{"formula": "Ta4TiC5", "sg": "Immm", "case": "(010) surface, 8.8 Å film", "xc": "N12", "density of states within about 0.2 eV of the Fermi level [states/eV per atom]": 0.322}